Computed values

O interstitial in amorphous InGaZnO₄, at a site where it rests at charge 0 as a peroxide ion, with O bonded to Ga at 1.86 Å, Ga at 2.25 Å, and O bonded to Zn at 1.92 Å, Fermi level at the conduction band minimum, against ½O2
functional: HSE06
remark: a learned potential made the glass; not checked against measurements, and a related check on crystals missed; one site in one model; includes a lasting rearrangement of the glass
ΔE_f (charge 0): 1.05 eV
ΔE_f (charge -2): -1.49 eV

an isolated pair of neutral Si and V atoms, lowest electronic state found, relative to the separate atoms
functional: scalar-relativistic ωB97M-V
remark: not checked against measurements
V(r = 1 Å): 65.89 eV
V(r = 1.1 Å): 40.56 eV
V(r = 1.2 Å): 25.38 eV
V(r = 1.3 Å): 16.02 eV
V(r = 1.4 Å): 9.776 eV
V(r = 1.5 Å): 5.645 eV

gas-phase reaction MoOCl4 + SiF(OH)(OSiH3)2 → MoO(OSiF(OSiH3)2)Cl3 + HCl, second reactant: a molecular model of a silanol beside a fluoride; surface modeled: silica
functional: PW6B95-D3(BJ)//ωB97X-D3(BJ)
remark: not checked against measurements
enthalpy change from reactants to products at 298 K: -23.9 kJ/mol

wurtzite Al₀.₆₇Sc₀.₃₃N co-doped with Ca (4.17% of cation sites) and Ti (4.17% of cation sites), stress-free, Al₂₈Sc₁₆Ti₂Ca₂N₄₈ SQS supercell, one configuration, monodomain
functional: HSE06
remark: not checked against measurements
piezoelectric tensor component e33: 2.57 C m⁻²
piezoelectric tensor component e31: -0.66 C m⁻²
piezoelectric tensor component e15: -0.24 C m⁻²
e31,f: -2.43 C m⁻²

Ruddlesden-Popper phase Sr₂TiO₄, (001) film clamped to the lattice of SrMoO3, space group Fmm2, the ideal Ruddlesden-Popper cell's axes a ≤ b
functional: r²SCAN+rVV10
remark: not checked against measurements; functionals disagree on how polar it is; the cell is polar, so this may be a frozen ferroelectric's response
formal-charge ionic polarization: 5.1 μC/cm²

(001)-oriented polar orthorhombic Hf₀.₅Zr₀.₅O₂ (space group Pca2_1) between short-circuited (110)-oriented tungsten electrodes, 8 cation planes thick, ordered alloy, bcc W strained to fit the film, abrupt single-domain model, polarization counted from cubic fluorite, with 1/6 O removed for each outermost cation at its top interface
functional: PBEsol with a finer k-mesh on r²SCAN+rVV10 geometries
remark: not checked against measurements
net energy change on reversing the polarization from down to up: 0.08 J/m2

gas-phase reaction Al(CH3CH(CH3)O)I2 → AlHI2 + CH3C(CH3)O
functional: RPBE//PBE0-D3(BJ)
remark: not checked against measurements
molar enthalpy of reaction at 298 K: 131.3 kJ/mol

gas-phase reaction AlH2(MeCp) → AlH2 + MeCp
functional: a collision-limit estimate on CCSD(T)//PBE0-D3(BJ) with Lindemann falloff
remark: not checked against measurements
decadic logarithm of the maximum rate coefficient in s⁻¹ at 300 °C in 100 Pa of N₂: -11.1

hexafluorobutadiene adsorbed on dried amorphous SiO2, with strained, exposed Si and 1.4 free OH per nm², coverage 0.69 per nm², reacted: 1 of its C on 1 O, 1 of its C on 1 Si, inserted into a surface bond, and in the surface 1 Si-O bond opened
functional: RPBE-D3//r²SCAN+rVV10
remark: the same calculation in r2SCAN+rVV10 missed its lab check; one small patch, and a learned potential made the glass; the surface is metastable, as it has a lower form; other products may be lower
E_ads for reactive adsorption from the gas phase (negative if exothermic): -1.52 eV

GeH₄(ads) on bare α-phase Al₂O₃(0001), non-dissociative adsorption, θ = 0.73 nm⁻²
functional: HSE06-D3//r²SCAN+rVV10
remark: not checked against measurements
electronic adsorption energy ΔE_ads, exothermic negative: -0.64 eV

4H-CSi, fluorine–vacancy complex (F_C–V_Si), 4H polytype, charge +2, spin 3/2, on the hexagonal site of Si and the quasi-cubic site of C, about Cs symmetry, nucleus: C with 4 Si at 1.88 to 1.89 Å, 2.91 Å from the atom with the most spin, mean of 2 alike
functional: DD-PBE0 on HSE06 geometries
remark: a state with opposed spins is lower; not HSE06's ground state
A_iso(¹³C): 6.16 MHz
dipolar ¹³C hyperfine coupling constant T (A∥ = a_iso + 2T): 1.62 MHz
N↑ − N↓ in the atom's Voronoi cell: 0.044 electrons

O-covered Cu(100) at a coverage of 15.8 O atoms/nm², starting from the clean surface, removal of one surface atom as Cu(g), 1.01 nm² surface cell
functional: r²SCAN+rVV10
remark: not checked against measurements; a rebuilt layer, which a real surface needn't reach; an upper bound; r2SCAN+rVV10's magnetism here may be an artefact
E_rem, lowest value among the sites found, any ligands sourced from the surface: 4.64 eV

AlCo (Pm3̄m, No. 221), oxygen interstitial (Oᵢ), P_O₂ = 1 bar, solid solution only, compounds not considered
functional: r²SCAN
remark: not checked against measurements; run without spin, though r2SCAN would give the crystal moments
common logarithm of the equilibrium O-to-host atom ratio in solid solution at 100 °C: -6.3
common logarithm of the equilibrium O-to-host atom ratio in solid solution at 400 °C: -5.3
common logarithm of the equilibrium O-to-host atom ratio in solid solution at 800 °C: -4.8

Si–O bond cleavage in SiF₃-OSi(OH)₃ (a cluster model of SiO₂) by H₂PO₄⁻ in aqueous solution, associative attack at 1 molar etchant, with 3 more water molecules included explicitly
functional: r²SCAN-D4/SMD//B3LYP-D4
remark: this method missed its lab check
Δ‡G at 25 °C (greatest increase from the reactants or any preceding local minimum): 36.3 kJ/mol
log10 of the reaction rate per bond in 1/s from the Eyring equation at 25 °C with 1 M etchant: 6.4

the gas-phase dissociation GeF4(SMe2) → GeF3(SMe2) + F
functional: r²SCAN-D4//ωB97X-D3(BJ)
remark: not checked against measurements
BDE(0 K): 4.95 eV

the gas-phase reaction Zn(OMe)2 + NH3 → Zn(NH2)(OMe) + MeOH
functional: transition-state theory on ωB97M(2)//PBE0-D3(BJ)
remark: not checked against measurements; the saddle lies below the separated products; the reactants first form a complex; the barrier from the reactants' complex may be much higher
log10 of the rate per molecule in s⁻¹ at a co-reactant partial pressure of 100 Pa and 200 °C: 3.1
log10 of the rate per molecule in s⁻¹ at a co-reactant partial pressure of 100 Pa and 300 °C: 3.0
log10 of the rate per molecule in s⁻¹ at a co-reactant partial pressure of 100 Pa and 400 °C: 3.0

(111)/[11̄0] STGB in C11b WSi₂
functional: r²SCAN
remark: not checked against measurements
grain boundary formation energy: 2.053 J/m2
area-normalised excess volume: 0.29 angstrom

one Li atom on free-standing monolayer h-BN with a single N vacancy
functional: RPBE on r²SCAN+rVV10 geometries
remark: not checked against measurements
through-layer migration barrier for an atom landing on the upper face, relative to its landing site: 2.95 eV
ΔE‡ for upward passage through the sheet, relative to the landing site on the lower face: 2.95 eV

AlN(101̄0) with full NH₂ coverage of the surface Al sites and full H coverage of the surface N sites (one per site), reaction N-H* + Hf(NMe2)4 → N-Hf(NMe2)3* + HNMe2 (first ligand exchange), 0.93 nm² surface cell
functional: ωB97M-V//r²SCAN+rVV10
remark: not checked against measurements
adsorption energy prior to reaction, negative for binding: -1.17 eV
energy change on going from the separated reactants to the separated products: -0.96 eV
E_rxn at the most stable site found (separated products vs. separated reactants): -1.04 eV
pre-desorption reaction energy, from separated reactants to adsorbed products: -1.45 eV
desorption energy of the gas-phase product: 0.50 eV

gaseous NbI2⁻, quintet, anion of: niobium diiodide
functional: ωB97M-V//ωB97X-D3(BJ)
remark: the singlet is spin-contaminated, so the true gap may differ much
ΔE_elec(singlet − quintet): 0.63 eV

Al3Ti (I4/mmm), free-standing 0.23 nm thick (112) film, D022 structure, 1 atomic layer, 300 K, current along [1-10]
functional: r²SCAN
remark: not checked against measurements; magnetic here, unlike the bulk, perhaps spuriously
conductance per unit width in the ballistic limit: 2.57 G₀/nm
ballistic conductance per unit cross-sectional area: 0.872 ×10¹⁵ S/m²
ratio of ballistic conductance per cross-sectional area to that of the bulk: 1.77
conductivity relative to bulk at the same constant relaxation time: 1.91
majority-spin fraction of the ballistic conductance: 51 %

gas-phase SF₅Cl fragmenting into SF₅ and atomic chlorine
functional: B2GP-PLYP-D3(BJ)//ωB97X-D3(BJ)
remark: not checked against measurements
BDE(0 K): 2.34 eV

amorphous WO₃ with 4.1 OH/nm² (model of the native oxide on W), reaction [C5H13O2Si]* + Ru(tmm)(CO)3 → [C5H13O2Si]Ru(tmm)(CO)2* + CO (Ru(tmm)(CO)3 = tricarbonyl(trimethylenemethane)ruthenium) at a full inhibitor layer of trimethoxy(propyl)silane (bound by Si(nPr)(OMe)3 + H* → SiC5H13O2* + CH4O; 2.0 per nm²), less one molecule per cell,, 1.46 nm² supercell
functional: r²SCAN+rVV10
remark: an unconfirmed saddle; one patch of a glass that a learned potential made
Bader partial charge on the reacting O atom in the transition-state structure: -1.41 e
Bader partial charge on the reacting Ru atom in the transition-state structure: 0.89 e
Bader partial charge on the reacting C atom in the transition-state structure: 1.15 e

reaction tmm* → CH2C(CH)CH2* + H* on N-terminated ε-TaN(10-11), tmm: trimethylenemethane
functional: optB88-vdW//rev-vdW-DF2
remark: not checked against measurements
ΔE of reaction with adsorbates at infinite separation: -0.26 eV

CaCu₂Ge₂ (I4/mmm, No. 139), crystal structure from r2SCAN
functional: PBEsol + Boltzmann transport with a constant relaxation time
remark: the same calculation in r2SCAN missed its lab check on Hall coefficients for a constant mean free path
initial slope dρ_H/dB of the ordinary Hall resistivity for B ∥ a at 295 K (negative if electron-like): 0.826 ×10⁻¹⁰ m³/C
weak-field ordinary Hall constant at 295 K for a c-axis field (positive if hole-like): -0.296 ×10⁻¹⁰ m³/C
direction-averaged initial slope dρ_H/dB of the ordinary Hall resistivity at 295 K (negative if electron-like): 0.452 ×10⁻¹⁰ m³/C

amorphous In-Ga-Zn-O (In:Ga:Zn = 5:1:6), O atom (bonded to 2 In and 2 Zn; 2.92 Å from the defect) at interstitial H (charge -1; as a hydroxyl; nearest metals Zn at 2.3 Å, Zn at 2.3 Å, Zn at 2.5 Å, In at 2.6 Å and Ga at 2.7 Å)
functional: r²SCAN
remark: not checked against measurements; a learned potential made the glass; it may ionize in a larger cell; metals trap two of the electrons, and in HSE06 such forms are almost never as stable as charge +1; includes a lasting rearrangement of the glass; without the cell's charged background, about 0.2 eV higher per unit of positive charge; with the core hole its sign may differ
initial-state chemical shift of the O 1s binding energy from its mean in the defect-free film: -0.37 eV
O 1s binding energy shift without final-state effects, relative to the same atom in the absence of the defect: -0.81 eV

H2O2 adsorbed on amorphous HfO2 with 6.7 OH per nm², coverage 0.84 per nm², intact
functional: HSE06-D3//r²SCAN+rVV10
remark: not checked against measurements; one small patch, and a learned potential made the glass
electronic adsorption energy ΔE_ads, exothermic negative: -1.18 eV

gas-phase dissociative electron attachment e⁻ + GaH2(NMe3) → GaH2⁻ + NMe3
functional: B2GP-PLYP-D3(BJ)//ωB97X-D3(BJ)
remark: not checked against measurements
reaction threshold energy from thermochemistry at 0 K: -0.09 eV

InF₃ (011̄2), reaction In(hfac)3* → In vacancy + In(hfac)3(g) at a top In atom (originally bonded to 6 F), 1.17 nm² surface cell
functional: rev-vdW-DF2//r²SCAN+rVV10
remark: not checked against measurements; a state may be metastable; crowded by its periodic images
E_des of the etch product: 1.95 eV

elementary step SiHF₃* + * → SiF₃* + H* on CoSi₂(111) with Si termination
functional: optB88-vdW//rev-vdW-DF2
remark: the same calculation in rev-vdW-DF2 missed its lab check; DFT didn't follow the whole path
E_a from the adsorbed reactant: 0.59 eV
apparent activation energy relative to the gas-phase reactant: 0.32 eV

Ni segregated at the Σ5 (310)[001] symmetric tilt grain boundary in fcc Rh, solute concentration at the boundary of 1 atom/0.91 nm²
functional: r²SCAN
remark: not checked against measurements
segregation energy to the free surface, referenced to a substitutional solute in bulk Rh, most favourable site on either fracture surface (negative favours segregation): -0.41 eV

amorphous ternary oxide containing indium and gallium in a mole ratio of 1 to 5, In atom (neighbours O at 2.06, 2.09, 2.14, 2.19, 2.34 and 2.45 Å; nearest metal Ga at 3.17 Å; 5.13 Å from the defect) at an O vacancy (charge +1; the missing O was bonded to 3 Ga; nearest metals Ga at 1.7 Å, Ga at 1.9 Å, Ga at 2.2 Å, Ga at 3.4 Å and Ga at 3.5 Å)
functional: HSE06 on r²SCAN geometries
remark: not checked against measurements; a learned potential made the glass; this method's Ga and In couplings were 30 to 70% too small in two measured radicals; the isotropic part lacks core polarization; this form is never the stable one in HSE06
Fermi contact term for ¹¹⁵In: 69.9 MHz
¹¹⁵In hyperfine coupling tensor principal component (smallest in magnitude): 68.4 MHz
¹¹⁵In hyperfine coupling tensor principal component (intermediate in magnitude): 68.5 MHz
largest-magnitude principal value of the ¹¹⁵In hyperfine tensor: 72.9 MHz